Calculated properties

According to r2SCAN shifted to the HSE06 gap, AgWAsO6 in P-31c has an ordinary refractive index at 589 nm of 2.44 and a refractive index along the c axis at 589 nm of 2.27.
According to r2SCAN+rVV10, monoclinic La6SiSb2S3 in C2/m has an average volume of lanthanum atoms by Bader partitioning of 23.6 Å^3, an average volume of silicon atoms by Bader partitioning of 36.3 Å^3, an average volume of antimony atoms by Bader partitioning of 41.2 Å^3 and an average volume of sulfur atoms by Bader partitioning of 30.5 Å^3.
According to r2SCAN meta-GGA, RhTi2Te4 in C2/m has an average titanium spin moment with its induced spin polarisation included of 0.85 μ_B.
According to r2SCAN meta-GGA, hexagonal magnesium rhodium arsenide (Mg2Rh12As7) in P-6 has an average volume of magnesium atoms by Bader partitioning of 6.5 Å^3, an average volume of rhodium atoms by Bader partitioning of 16.7 Å^3 and an average volume of arsenic atoms by Bader partitioning of 15.3 Å^3.
According to r2SCAN meta-GGA, tetragonal yttrium ruthenium gallium carbide (Y2RuGaC) in P4/mmm (remark: metallic, and in good metals electrons carry most of the heat) has a K/μ of 1.96, a speed of sound (longitudinal) of 5.57 km s⁻¹, a transverse sound velocity of 3.07 km s⁻¹, an average sound velocity of 3.42 km s⁻¹, a Debye temperature θ_D of 382 K and a minimum lattice thermal conductivity of 0.92 W/mK.
At the r2SCAN meta-GGA level, monoclinic CsBC2F8 in P2_1/m shows a calculated E_gap of 7.29 eV.
At the r2SCAN meta-GGA level, trigonal Y2CuAgGa2 intermetallic in P3m1 shows a mean net atomic charge of Y from Bader analysis of 1.68 e, a mean net atomic charge of Cu from Bader analysis of -0.80 e, a mean net atomic charge of Ag from Bader analysis of -1.03 e and a mean net atomic charge of Ga from Bader analysis of -0.77 e.
According to r2SCAN meta-GGA, tetragonal yttrium platinum gold germanide (Y2Pt4AuGe3) in P-4m2 has an imaginary part of the dielectric constant due to interband transitions at 3 eV of 12 and an imaginary part of the dielectric constant due to interband transitions at 5 eV of 7.8.
According to r2SCAN+rVV10, rhombohedral silver scandium telluride (AgScTe2) in R-3m has an energy above the hull (EAH) of 62 meV per atom, a cohesion energy of 3.97 eV/atom, a ρ of 6.41 g/cm3 and an energy of formation including the spin-orbit interaction of -0.860 eV/atom.
At the r2SCAN meta-GGA level, Pd6Cu2In in C2/m shows an ε_1 at 633 nm of -11 and an Im(ε) at 633 nm of 19.
According to r2SCAN+U, triclinic nickel neptunium oxide (NiNp3O10) in P-1 has a Ni 3d orbital occupancy per atom of 8.1, a DOS-weighted average of E − E_VBM over occupied Ni 3d states of -2.58 eV, a Np 6d orbital occupancy per atom of 1.6, a DOS-weighted average of E − E_VBM over occupied Np 6d states of -3.63 eV, a Np 5f orbital occupancy per atom of 3.6 and a DOS-weighted average of E − E_VBM over occupied Np 5f states of -1.76 eV.
At the r2SCAN+rVV10 level, K3MnNp2Te6 in C2/m shows an E_f of -1.19 eV/atom.
At the HSE06 hybrid DFT level, triclinic C12H12N2O2S in P-1 shows a calculated minimum direct band gap of 2.89 eV and a calculated band-gap energy (incl. SOC) of 2.74 eV.
At the r2SCAN meta-GGA level, orthorhombic magnesium gallium molybdenum oxide (MgGaMoO4) in Imma shows a Curie–Weiss θ of -831 K.
At the r2SCAN+rVV10 shifted to the HSE06 gap level, In2Sn3F8 in C2/c shows a refractive index n along [010] at λ = 589 nm of 1.86, an index of refraction at 589 nm along a principal axis tilted 26° from a of 1.92 and a RI at 589 nm (12° from the c axis) of 2.05.
At the r2SCAN meta-GGA level, monoclinic barium rhodium carbide (Ba4Rh3C5) in C2/m shows a ρλ figure of merit along the worst transport axis of 303 ×10⁻¹⁶ Ω m².